Simulation summary

formula & space group & system & functional & volume [Å³ per atom] \\
\hline
CuIn2Bi & R3m & at 3 GPa & r²SCAN & 23.5 \\
EuNi$_{2}$Ga & P6$_{3}$/mmc & - & r²SCAN & 18.2 \\
IrMgIn3 & Pm-3m & - & GGA-PBEsol & 27.1 \\
AuPb & P6$_{3}$/mmc & - & HSE & 25.4 \\
C$_{4}$H$_{10}$N$_{4}$Te$_{2}$ & P-1 & pressure: 4 GPa & r²SCAN+D3(BJ) & 9.7 \\
HfTe & I4$_{1}$md & - & BLYP & 25.2 \\
Zr4S2Se5Te & P3m1 & -1.5% biaxial strain in the (0001) plane & rev-vdW-DF2 & 24.4 \\
K$_{2}$MgZrSe$_{3}$S & C2/m & 44% unlike-species pairs, C2/m ordering & HSE & 25.5 \\
BaAgCuBi$_{2}$ & P4/nmm & - & GGA-PBEsol & 26.2 \\
Mg$_{2}$ZnAl & P6$_{3}$/mmc & - & r²SCAN & 18.9 \\
MgHfNi$_{4}$ & F-43m & - & GGA-PBEsol & 12.8 \\
CaHfPb2O6 & F-43m & - & r²SCAN & 14.3 \\